Simulation summary

crystal; space group; case; method; result
Zn3SeTe2 (100); Imm2; film 6.3 angstroms in thickness; HSE06@PBE; ionization potential (IP) 5.9 eV
ZnCdO2 (010); Pmc21; film 12.1 angstroms in thickness; LDA; electron affinity (EA) 5.5 eV